Calculated properties

Compound  Case  Theory  Remark  d_min(Al-Si) at the Al solute [Å]  d_min(Al-Ti) at the Al solute [Å]  d_min(Al-Mo) at the Al solute [Å]  d_min(Al-N) at the Al solute [Å]  Bader charge on the Al solute atom [e]  Voronoi volume of the Al solute [Å³]
Al-on-Mo substitution at the tetragonal-MoSi2(110)/TiN(001) coincidence interface  solute at its lowest-energy site, one per 1.06 nm², with TiN strained 2.7% and -3.8% to fit a 6:12 surface-cell match at 1.7° rotation  r²SCAN  an idealized interface, with no sites tried inside the TiN; a lower, rearranged form isn't counted  2.54  2.96  3.02  3.10  1.42  15.6